Relaxed structures from a DFT study of these cases:
- a Ga dangling bond (backed by three N) with added F near the interface of HfO2 on GaN(0001)
- a Ga dangling bond (backed by three N) near the interface of HfO2 on GaN(0001)

They can include metastable forms and reference structures, such as a clean host or a free molecule. Learned potentials proposed many of the starting structures, and made any amorphous part.

A periodic cell (FGa75H4Hf36N75O73, charge +4, net moment 1 μB), relaxed in r2SCAN:
264
Lattice="11.4785 0 0 -0.4415 11.47 0 0.3635 -0.1144 23.3649" pbc="T T T"
N 8.898 2.649 0.03
N 10.289 7.94 0.039
N 6.745 0.436 0.084
N 0.679 1.577 0.061
Ga 10.788 2.908 0.11
N 5.783 3.402 0.106
N 4.917 6.403 0.141
N 1.031 10.272 0.089
N 2.637 3.984 0.175
N 8.01 5.644 0.183
N 1.936 7.121 0.171
N 7.043 8.652 0.198
N 4.214 9.375 0.209
N 3.692 0.997 0.297
N 9.364 10.993 0.315
N 11.061 4.754 0.746
Ga 9.781 6.223 0.692
Ga 0.602 8.454 0.668
Ga 8.846 9.133 0.685
Ga 2.836 10.607 0.72
Ga 8.497 0.896 0.773
Ga 5.417 1.645 0.85
Ga 7.536 3.822 0.77
Ga 4.414 4.603 0.761
Ga 1.436 5.36 0.76
Ga 5.88 10.096 0.824
Ga 2.309 2.224 0.878
Ga 6.645 6.895 0.943
Ga 3.622 7.662 0.915
Ga -0.289 11.394 0.94
N 10.896 2.415 2.476
Ga 11.107 5.075 2.708
N 9.674 6.263 2.725
N 0.535 8.363 2.7
N 8.898 9.206 2.708
N 2.769 10.673 2.74
N 8.478 0.799 2.761
N 5.426 1.554 2.792
N 2.366 2.245 2.824
N 7.513 3.883 2.755
N 4.438 4.606 2.757
N 1.461 5.36 2.815
N 6.669 6.888 2.85
N 3.613 7.65 2.846
N 5.853 9.98 2.787
N -0.311 11.332 2.856
N 10.353 3.275 3.088
Ga 6.719 0.247 3.427
Ga 3.709 0.948 3.415
Ga 5.743 3.363 3.405
Ga 2.718 4.061 3.434
Ga 8.003 5.639 3.439
Ga 4.906 6.362 3.449
Ga 1.852 7.138 3.428
Ga 10.227 7.982 3.377
Ga 7.16 8.69 3.405
Ga 4.099 9.431 3.409
Ga 1.055 10.065 3.416
Ga 9.333 10.952 3.414
Ga 8.548 2.517 3.547
Ga 0.847 1.449 3.558
N 6.719 0.238 5.37
N 3.623 0.989 5.363
N 0.538 1.749 5.402
N 8.88 2.53 5.433
N 5.827 3.308 5.359
N 2.72 4.049 5.387
N 8.032 5.591 5.389
N 4.926 6.355 5.393
N 1.83 7.121 5.389
N 10.245 7.9 5.356
N 7.159 8.653 5.368
N 4.072 9.413 5.367
N 0.984 10.15 5.375
N 9.353 10.944 5.369
F 11.107 4.796 5.548
Ga 5.396 1.506 5.997
Ga 2.329 2.263 6.047
Ga 4.519 4.574 6.023
Ga 6.671 6.896 6.036
Ga 3.624 7.654 6.033
Ga 8.897 9.178 6.046
Ga 5.828 9.917 6.023
Ga 2.752 10.67 6.02
Ga 11.119 11.382 6.044
Ga 8.455 0.692 6.067
Ga 10.63 2.84 6.119
Ga 7.559 3.832 6.07
Ga 1.597 5.392 6.11
Ga 9.647 6.267 6.107
Ga 0.518 8.387 6.059
N 5.405 1.485 7.921
N 4.501 4.565 7.949
N 11.551 -0.027 7.97
N 8.486 0.71 7.991
N 2.296 2.256 7.959
N 10.687 3.029 8.01
N 7.595 3.795 7.985
N 1.399 5.323 7.999
N 9.79 6.098 7.992
N 6.691 6.87 7.982
N 3.594 7.615 7.98
N 0.499 8.371 7.996
N 8.909 9.149 7.992
N 5.823 9.9 7.961
N 2.734 10.662 7.953
Ga 6.703 0.199 8.616
Ga 3.646 0.978 8.561
Ga 0.561 1.725 8.649
Ga 8.888 2.487 8.629
Ga 5.808 3.262 8.569
Ga 2.759 4.028 8.6
Ga 7.997 5.59 8.631
Ga 4.92 6.348 8.634
Ga 4.066 9.399 8.622
Ga 0.964 10.171 8.593
Ga 11.111 4.839 8.663
Ga 1.839 7.128 8.659
Ga 10.213 7.893 8.694
Ga 7.141 8.656 8.673
Ga 9.367 10.914 8.685
N 6.719 0.183 10.544
N 3.664 0.982 10.466
N 5.817 3.243 10.475
N 2.781 4.017 10.512
N 0.945 10.177 10.51
N 0.574 1.747 10.596
N 8.905 2.466 10.571
N 11.119 4.843 10.649
N 7.987 5.571 10.55
N 4.893 6.339 10.586
N 1.809 7.099 10.616
N 10.194 7.867 10.63
N 7.13 8.66 10.616
N 4.047 9.395 10.563
N 9.387 10.915 10.632
Ga 2.395 2.237 11.142
Ga 10.681 3.019 11.094
Ga 7.551 3.767 11.067
Ga 0.477 8.434 11.149
Ga 2.721 10.692 11.085
Ga 8.451 0.649 11.205
Ga 5.417 1.477 11.161
Ga 4.541 4.516 11.169
Ga 1.488 5.258 11.172
Ga 6.681 6.877 11.183
Ga 3.581 7.64 11.22
Ga 11.589 -0.051 11.277
Ga 9.707 6.103 11.313
Ga 5.782 9.926 11.295
Ga 8.885 9.142 11.39
O 10.595 2.813 12.939
O 7.499 3.633 12.913
H 8.866 9.239 12.937
O 2.49 10.999 12.855
O 5.42 1.252 12.954
O 2.537 2.31 13.012
O 4.838 4.206 12.982
O 2.112 5.253 12.96
O 6.414 6.847 13.015
O 0.625 8.611 13.011
O 0.329 0.041 13.14
O 8.313 0.6 13.123
O 9.202 6.226 13.063
O 3.394 7.851 13.094
O 5.648 9.914 13.146
Hf 0.701 1.902 13.944
Hf 8.818 2.46 13.907
Hf 1.535 7.02 13.893
Hf 3.955 0.788 14.11
Hf 6.496 5.063 14.125
Hf 5.136 7.99 14.202
Hf 1.236 10.167 14.34
Hf 3.4 4.345 14.389
O 11.414 5.961 14.631
Hf 6.888 11.024 14.63
O 4.726 6.013 14.653
O 8.816 4.13 15.03
Hf 9.406 6.215 14.996
O 6.825 8.966 14.967
O 1.485 3.4 15.09
O 3.105 10.419 15.13
O 1.887 0.805 15.177
O 10.458 1.833 15.347
O 4.038 2.477 15.414
O 2.403 5.911 15.434
O 5.598 0.364 15.524
O 1.439 8.265 15.489
O 7.771 1.739 15.589
O 7.411 6.355 15.641
O 5.965 4.096 15.822
O -0.131 10.183 15.815
O 8.565 10.691 15.872
O 4.281 8.337 16.131
Hf 0.671 4.884 16.245
O 9.697 7.938 16.238
Hf 10.66 0.17 16.648
Hf 6.026 2.194 16.693
Hf 7.805 8.762 16.665
O 9.942 5.253 16.774
Hf 4.225 10.35 16.802
Hf 2.545 2.081 16.871
Hf 9.278 3.12 16.884
Hf 2.938 7.11 17.013
O 6.276 10.174 17.096
O 2.424 4.174 17.21
Hf 0.004 8.604 17.171
Hf 6.579 5.472 17.446
O 4.531 5.831 17.353
O 11.293 3.576 17.511
O 0.685 6.523 17.472
O 7.476 3.464 17.623
O 3.539 0.399 17.651
O 0.887 1.253 17.657
O 2.042 8.864 17.884
O 9.779 1.428 18.026
O 6.803 7.52 17.968
O 4.203 2.679 18.221
O 10.67 10.247 18.196
O 6.125 0.928 18.358
O 8.237 9.551 18.644
Hf 10.362 5.686 18.693
O 8.384 5.837 18.729
Hf 3.643 4.622 18.783
O 4.464 9.845 18.819
Hf 11.506 2.333 19.147
O 2.919 6.614 19.146
O 10.508 7.674 19.073
Hf 6.429 10.553 19.12
O 5.718 4.755 19.243
O 1.725 3.453 19.525
O 9.985 3.77 19.513
Hf 4.318 0.988 19.596
Hf 7.919 7.585 19.735
Hf 2.891 8.957 19.696
Hf 9.666 10.534 19.919
O 8.363 0.186 20.392
O 11.396 0.698 20.379
O 2.466 10.764 20.354
O 6.497 8.943 20.45
O 5.737 -0.023 20.74
O 5.408 2.42 20.787
O 1.398 8 20.851
O 3.741 4.695 20.972
O 9.907 5.991 20.987
O 9.089 8.785 20.963
O 2.767 1.609 21.051
O 7.751 3.374 21.135
Hf 5.935 4.357 21.136
O 4.052 7.998 21.099
O 6.844 6.424 21.151
Hf 10.888 7.863 21.221
O 11.211 9.908 21.161
Hf 9.603 4.056 21.412
Hf 2.655 6.513 21.413
Hf 1.475 -0.03 21.549
Hf 7.049 1.288 21.464
Hf 1.997 3.459 21.525
O 1.144 5.321 21.548
O 11.378 3.07 21.553
Hf 5.804 8.041 22.038
H 4.048 0.996 22.645
H 8.124 5.812 22.59
H 9.81 10.896 22.665

A periodic cell (FGa75H4Hf36N75O73, charge +2, net moment 1 μB), relaxed in r2SCAN:
264
Lattice="11.4785 0 0 -0.4415 11.47 0 0.3635 -0.1144 23.3649" pbc="T T T"
N 6.704 0.432 0.043
N 8.9 2.639 0.026
N 10.274 7.923 0.048
N 0.628 1.632 0.082
N 5.747 3.418 0.071
N 4.892 6.416 0.137
N 1.009 10.282 0.087
N 2.598 4.005 0.174
N 8.003 5.66 0.187
N 1.897 7.108 0.172
N 7.022 8.655 0.191
N 4.181 9.379 0.197
N 3.658 1.015 0.305
N 9.358 10.966 0.27
N 11.038 4.777 0.581
Ga 8.472 0.85 0.705
Ga 10.714 2.863 0.658
Ga 7.506 3.832 0.733
Ga 9.784 6.209 0.745
Ga 0.575 8.464 0.682
Ga 8.836 9.117 0.681
Ga 2.81 10.624 0.728
Ga 5.389 1.655 0.831
Ga 4.378 4.61 0.75
Ga 1.385 5.359 0.811
Ga 5.852 10.095 0.822
Ga 2.27 2.24 0.909
Ga 6.635 6.889 0.938
Ga 3.59 7.665 0.915
Ga -0.307 11.425 0.938
N 8.453 0.736 2.672
N 10.647 2.894 2.694
N 7.539 3.87 2.697
N 4.434 4.605 2.745
Ga 11.029 4.763 2.717
N 0.517 8.409 2.704
N 8.896 9.159 2.699
N 2.739 10.691 2.735
N 5.382 1.558 2.772
N 2.271 2.272 2.843
N 1.378 5.347 2.817
N 9.721 6.162 2.753
N 6.662 6.881 2.843
N 3.581 7.65 2.841
N 5.829 9.987 2.778
N -0.356 11.433 2.845
Ga 8.827 2.54 3.211
Ga 6.711 0.281 3.398
Ga 3.621 0.99 3.395
Ga 0.505 1.755 3.446
Ga 5.779 3.353 3.37
Ga 2.689 4.077 3.416
Ga 8.011 5.611 3.423
Ga 4.889 6.365 3.433
Ga 1.798 7.133 3.41
Ga 10.232 7.917 3.364
Ga 7.143 8.691 3.389
Ga 4.067 9.446 3.395
Ga 0.994 10.156 3.401
Ga 9.323 10.934 3.365
N 8.547 2.428 5.188
N 9.534 3.429 5.205
N 6.708 0.235 5.348
N 5.743 3.332 5.33
N 9.363 10.941 5.341
N 3.643 0.988 5.35
N 0.598 1.738 5.402
N 2.702 4.073 5.387
N 7.956 5.656 5.383
N 4.902 6.382 5.386
N 1.85 7.17 5.38
N 10.231 7.89 5.352
N 7.147 8.683 5.357
N 4.067 9.437 5.356
N 0.973 10.161 5.369
F 11.294 5.068 5.603
Ga 8.455 0.671 6.023
Ga 5.404 1.514 5.964
Ga 2.367 2.256 6.01
Ga 7.452 3.89 5.993
Ga 4.481 4.601 6.005
Ga 6.643 6.938 6.023
Ga 3.619 7.691 6.015
Ga 0.506 8.399 6.036
Ga 8.901 9.177 6.019
Ga 5.818 9.941 6
Ga 2.74 10.684 5.999
Ga 11.128 11.413 6.011
Ga 1.642 5.457 6.124
Ga 9.641 6.225 6.067
Ga 10.956 2.956 6.253
N 5.42 1.494 7.903
N 2.317 2.265 7.949
N 7.613 3.796 7.919
N 4.513 4.579 7.944
N 2.739 10.672 7.944
N 11.563 -0.016 7.962
N 8.506 0.723 7.962
N 1.431 5.343 8.024
N 9.796 6.093 7.977
N 6.692 6.885 7.98
N 3.603 7.635 7.975
N 0.503 8.376 7.988
N 8.914 9.159 7.979
N 5.831 9.916 7.951
N 10.757 3.043 8.111
Ga 3.663 0.986 8.547
Ga 5.826 3.271 8.543
Ga 6.721 0.215 8.596
Ga 8.91 2.501 8.589
Ga 2.776 4.033 8.599
Ga 8.005 5.593 8.6
Ga 4.925 6.361 8.624
Ga 4.076 9.415 8.613
Ga 0.968 10.174 8.579
Ga 0.609 1.705 8.687
Ga 11.137 4.881 8.695
Ga 1.854 7.149 8.66
Ga 10.214 7.894 8.669
Ga 7.146 8.669 8.659
Ga 9.381 10.924 8.665
N 6.732 0.191 10.532
N 3.675 0.986 10.459
N 8.918 2.473 10.543
N 5.833 3.25 10.457
N 2.795 4.016 10.516
N 7.996 5.573 10.531
N 0.952 10.178 10.504
N 0.597 1.742 10.628
N 4.898 6.345 10.581
N 1.821 7.107 10.62
N 10.199 7.867 10.616
N 7.137 8.667 10.608
N 4.057 9.405 10.56
N 9.396 10.923 10.621
N 11.133 4.856 10.677
Ga 10.692 3.02 11.09
Ga 7.568 3.769 11.056
Ga 0.482 8.434 11.143
Ga 2.728 10.698 11.083
Ga 8.462 0.659 11.197
Ga 5.428 1.483 11.152
Ga 2.416 2.241 11.157
Ga 4.557 4.52 11.163
Ga 1.507 5.263 11.177
Ga 6.689 6.881 11.171
Ga 3.592 7.65 11.222
Ga 11.597 -0.055 11.286
Ga 9.709 6.11 11.316
Ga 5.792 9.935 11.296
Ga 8.893 9.148 11.373
O 5.401 1.257 12.944
O 10.589 2.796 12.935
O 7.513 3.627 12.903
H 8.885 9.238 12.921
O 2.488 10.997 12.855
O 2.541 2.312 13.026
O 4.843 4.202 12.976
O 2.123 5.245 12.965
O 6.418 6.844 13.003
O 0.626 8.601 13.006
O 0.324 0.033 13.15
O 8.312 0.596 13.118
O 9.202 6.216 13.067
O 3.399 7.851 13.095
O 5.649 9.913 13.146
Hf 8.817 2.449 13.924
Hf 1.538 7.01 13.897
Hf 0.7 1.9 13.954
Hf 3.952 0.78 14.119
Hf 6.506 5.058 14.119
Hf 5.143 7.989 14.204
Hf 1.231 10.157 14.346
Hf 3.411 4.335 14.398
O 11.419 5.948 14.636
O 4.736 6.01 14.645
Hf 6.903 11.029 14.66
O 8.808 4.118 15.043
Hf 9.412 6.196 15.007
O 6.836 8.961 14.962
O 1.479 3.395 15.102
O 3.095 10.412 15.139
O 1.882 0.799 15.18
O 10.46 1.841 15.359
O 4.023 2.467 15.419
O 2.412 5.898 15.431
O 5.586 0.353 15.53
O 1.437 8.257 15.48
O 7.761 1.708 15.578
O 7.413 6.346 15.633
O 5.964 4.079 15.799
O -0.129 10.169 15.818
O 8.573 10.684 15.882
O 4.281 8.324 16.127
O 9.699 7.922 16.231
Hf 0.675 4.879 16.27
Hf 10.694 0.172 16.675
Hf 5.999 2.181 16.707
Hf 7.81 8.745 16.666
O 9.952 5.243 16.784
Hf 4.212 10.333 16.818
Hf 2.533 2.08 16.9
Hf 9.285 3.111 16.915
Hf 2.949 7.077 17.03
O 6.269 10.153 17.087
O 2.425 4.173 17.225
Hf 0.01 8.574 17.176
O 4.537 5.796 17.344
Hf 6.566 5.452 17.445
O 0.719 6.524 17.459
O 0.864 1.251 17.639
O 7.465 3.443 17.612
O 11.3 3.605 17.583
O 3.528 0.394 17.675
O 2.049 8.849 17.881
O 9.77 1.423 18.025
O 6.793 7.5 17.956
O 4.258 2.676 18.176
O 10.661 10.209 18.189
O 6.123 0.893 18.347
O 8.229 9.517 18.642
Hf 10.342 5.628 18.747
O 8.378 5.823 18.727
Hf 3.652 4.592 18.825
O 4.458 9.803 18.819
O 2.939 6.59 19.131
O 10.539 7.63 19.077
Hf 6.42 10.524 19.119
Hf 11.495 2.343 19.213
O 5.734 4.749 19.245
O 1.832 3.329 19.513
O 9.933 3.734 19.545
Hf 4.316 0.984 19.618
Hf 7.893 7.557 19.744
Hf 2.875 8.916 19.712
Hf 9.671 10.476 19.925
O 11.42 0.604 20.311
O 8.37 0.146 20.387
O 2.453 10.734 20.359
O 6.484 8.925 20.453
O 5.734 -0.037 20.724
O 5.448 2.41 20.745
O 1.41 7.961 20.872
O 3.781 4.677 20.992
O 9.931 5.928 21.005
O 9.088 8.721 20.958
O 2.802 1.568 21.109
Hf 5.985 4.344 21.149
O 4.046 7.949 21.086
O 7.806 3.365 21.184
O 6.829 6.415 21.153
Hf 10.897 7.799 21.233
O 11.206 9.854 21.176
Hf 7.067 1.28 21.443
O 11.427 2.923 21.363
O 1.144 5.279 21.365
Hf 9.733 3.96 21.534
Hf 2.667 6.456 21.46
Hf 1.462 -0.054 21.556
Hf 1.928 3.395 21.571
Hf 5.784 8.032 22.054
H 8.183 5.824 22.58
H 9.839 10.831 22.624
H 3.98 1.023 22.655

A periodic cell (FGa75H4Hf36N75O73, charge +2, net moment 1 μB), relaxed in r2SCAN:
264
Lattice="11.4785 0 0 -0.4415 11.47 0 0.3635 -0.1144 23.3649" pbc="T T T"
N 8.921 2.632 0.018
N 6.741 0.425 0.061
N 0.647 1.621 0.091
N 5.795 3.405 0.091
N 2.637 4.004 0.145
N 4.919 6.406 0.138
N 10.292 7.917 0.051
N 1.036 10.265 0.069
N 8.03 5.644 0.214
N 1.922 7.1 0.168
N 7.041 8.646 0.194
N 4.206 9.367 0.202
N 3.701 0.993 0.281
N 9.355 10.967 0.275
N 11.07 4.77 0.581
Ga 10.727 2.858 0.658
Ga 0.597 8.452 0.678
Ga 8.851 9.112 0.681
Ga 2.832 10.611 0.722
Ga 8.492 0.868 0.756
Ga 5.421 1.644 0.839
Ga 7.553 3.81 0.78
Ga 4.418 4.598 0.75
Ga 1.421 5.346 0.8
Ga 9.813 6.201 0.754
Ga 5.876 10.089 0.826
Ga 2.323 2.231 0.854
Ga 6.66 6.881 0.94
Ga 3.614 7.651 0.916
Ga -0.298 11.392 0.903
N 8.485 0.771 2.729
N 10.676 2.887 2.697
N 4.482 4.592 2.742
Ga 11.083 4.752 2.712
N 0.537 8.392 2.699
N 8.911 9.157 2.699
N 2.759 10.678 2.729
N 5.418 1.55 2.775
N 2.352 2.269 2.781
N 7.61 3.833 2.754
N 1.426 5.331 2.804
N 9.759 6.148 2.765
N 6.692 6.871 2.847
N 3.603 7.636 2.843
N 5.851 9.983 2.786
N -0.345 11.392 2.803
Ga 0.598 1.718 3.287
Ga 6.738 0.276 3.407
Ga 3.663 0.973 3.384
Ga 8.923 2.534 3.386
Ga 5.824 3.342 3.382
Ga 2.732 4.06 3.407
Ga 8.039 5.606 3.428
Ga 4.916 6.352 3.432
Ga 1.817 7.117 3.405
Ga 10.248 7.916 3.365
Ga 7.162 8.683 3.393
Ga 4.085 9.434 3.396
Ga 1.013 10.14 3.396
Ga 9.339 10.933 3.368
N 0.821 1.494 5.243
N 0.387 2.833 5.236
N 3.718 0.958 5.337
N 5.818 3.314 5.343
N 9.347 10.971 5.341
N 6.743 0.233 5.357
N 8.825 2.559 5.369
N 2.808 4.072 5.37
N 8.012 5.615 5.394
N 4.932 6.378 5.381
N 1.82 7.096 5.377
N 10.221 7.952 5.353
N 7.154 8.669 5.361
N 4.067 9.406 5.357
N 0.987 10.127 5.362
F 11.017 5.109 5.591
Ga 8.465 0.735 6.028
Ga 5.444 1.505 5.977
Ga 2.479 2.261 5.981
Ga 7.526 3.841 6.024
Ga 4.547 4.601 6.008
Ga 6.665 6.916 6.024
Ga 3.603 7.648 6.006
Ga 0.514 8.376 6.032
Ga 8.886 9.219 6.026
Ga 5.821 9.929 6.001
Ga 2.748 10.671 5.988
Ga 11.116 11.356 6.014
Ga 1.566 5.34 6.06
Ga 9.604 6.344 6.118
Ga 10.376 3.099 6.248
N 5.395 1.498 7.914
N 2.282 2.268 7.903
N 4.492 4.582 7.944
N 5.804 9.912 7.95
N 2.717 10.674 7.933
N 11.528 -0.01 7.953
N 8.466 0.734 7.977
N 7.576 3.811 7.968
N 1.371 5.321 7.974
N 9.752 6.134 8.015
N 6.673 6.888 7.981
N 3.575 7.625 7.964
N 0.48 8.382 7.984
N 8.888 9.177 7.986
N 10.612 3.075 8.108
Ga 3.627 0.989 8.535
Ga 6.689 0.208 8.604
Ga 0.54 1.751 8.601
Ga 5.793 3.278 8.558
Ga 2.739 4.038 8.566
Ga 7.972 5.601 8.633
Ga 4.902 6.363 8.622
Ga 1.819 7.13 8.627
Ga 4.046 9.409 8.602
Ga 0.946 10.184 8.57
Ga 8.824 2.495 8.676
Ga 11.087 4.89 8.691
Ga 10.19 7.922 8.691
Ga 7.123 8.673 8.663
Ga 9.345 10.941 8.672
N 3.638 0.996 10.447
N 6.697 0.19 10.541
N 5.8 3.256 10.47
N 2.759 4.026 10.488
N 0.926 10.189 10.494
N 0.553 1.763 10.563
N 8.867 2.472 10.61
N 7.964 5.579 10.561
N 4.872 6.352 10.579
N 1.79 7.107 10.595
N 10.175 7.883 10.632
N 7.111 8.675 10.612
N 4.027 9.407 10.551
N 9.365 10.934 10.627
N 11.097 4.862 10.673
Ga 5.389 1.487 11.147
Ga 2.368 2.251 11.127
Ga 10.66 3.026 11.089
Ga 7.522 3.781 11.097
Ga 0.464 8.444 11.136
Ga 2.701 10.706 11.074
Ga 8.423 0.651 11.226
Ga 4.517 4.527 11.154
Ga 1.473 5.268 11.163
Ga 6.658 6.892 11.178
Ga 3.559 7.652 11.207
Ga 11.573 -0.033 11.26
Ga 9.684 6.122 11.324
Ga 5.758 9.936 11.3
Ga 8.867 9.159 11.384
O 5.379 1.272 12.939
O 10.582 2.795 12.935
O 7.485 3.64 12.944
O 2.095 5.252 12.949
H 8.851 9.25 12.931
O 2.487 11 12.85
O 2.506 2.324 13
O 4.814 4.218 12.967
O 6.397 6.866 13.01
O 0.617 8.609 12.998
O 0.324 0.047 13.124
O 8.292 0.589 13.141
O 9.192 6.224 13.078
O 3.379 7.852 13.084
O 5.618 9.913 13.152
Hf 8.808 2.452 13.929
Hf 1.522 7.017 13.891
Hf 0.687 1.902 13.955
Hf 3.944 0.786 14.12
Hf 6.467 5.081 14.127
Hf 5.121 8.013 14.197
Hf 1.229 10.163 14.335
Hf 3.377 4.338 14.38
O 4.711 6.017 14.646
O 11.412 5.953 14.641
Hf 6.899 11.031 14.688
Hf 9.408 6.189 15.014
O 6.83 8.962 14.964
O 1.467 3.402 15.102
O 8.859 4.105 15.058
O 3.093 10.412 15.136
O 1.885 0.804 15.172
O 10.459 1.826 15.36
O 4.01 2.484 15.406
O 2.399 5.904 15.422
O 5.575 0.368 15.534
O 1.434 8.265 15.472
O 7.763 1.707 15.589
O 7.413 6.339 15.632
O 5.975 4.084 15.809
O -0.13 10.172 15.809
O 8.576 10.682 15.889
O 4.283 8.332 16.127
O 9.701 7.924 16.234
Hf 0.672 4.888 16.273
Hf 10.701 0.172 16.678
Hf 6.004 2.193 16.713
Hf 7.815 8.751 16.663
O 9.956 5.255 16.805
Hf 4.207 10.34 16.82
Hf 2.537 2.093 16.901
Hf 9.297 3.11 16.922
Hf 2.957 7.076 17.022
O 6.272 10.17 17.08
O 2.434 4.189 17.219
Hf 0.017 8.577 17.168
O 4.554 5.806 17.344
Hf 6.582 5.455 17.451
O 0.728 6.533 17.462
O 0.873 1.248 17.632
O 7.477 3.447 17.619
O 11.31 3.598 17.576
O 3.536 0.408 17.676
O 2.067 8.857 17.87
O 9.781 1.418 18.034
O 6.808 7.505 17.957
O 4.273 2.687 18.169
O 10.675 10.205 18.189
O 6.137 0.905 18.355
O 8.236 9.527 18.642
O 8.383 5.823 18.745
Hf 3.669 4.601 18.817
Hf 10.348 5.632 18.76
O 4.471 9.816 18.821
O 2.951 6.602 19.124
O 10.539 7.633 19.084
Hf 6.431 10.536 19.12
Hf 11.506 2.339 19.209
O 5.748 4.753 19.247
O 1.85 3.321 19.497
O 9.948 3.732 19.546
Hf 4.334 0.99 19.62
Hf 7.906 7.567 19.744
Hf 2.891 8.912 19.705
Hf 9.684 10.479 19.925
O 11.437 0.602 20.306
O 8.385 0.152 20.394
O 2.471 10.734 20.352
O 6.496 8.932 20.455
O 5.752 -0.027 20.733
O 5.463 2.416 20.758
O 1.423 7.965 20.869
O 3.793 4.685 20.977
O 9.948 5.923 21.018
O 9.099 8.727 20.963
O 2.818 1.569 21.105
Hf 6.006 4.348 21.148
O 4.063 7.949 21.083
O 7.823 3.368 21.18
O 6.847 6.419 21.155
Hf 10.909 7.802 21.235
O 11.218 9.857 21.176
O 1.158 5.282 21.346
O 11.45 2.922 21.359
Hf 1.482 -0.058 21.546
Hf 7.089 1.286 21.459
Hf 9.75 3.954 21.536
Hf 2.681 6.46 21.454
Hf 1.95 3.403 21.55
Hf 5.802 8.031 22.054
H 4.05 0.981 22.629
H 8.209 5.79 22.602
H 9.789 10.858 22.625
